{"compound": "LaAgSi2", "space_group": "Cmcm", "method": "r²SCAN", "volume [Å³/atom]": 20.5}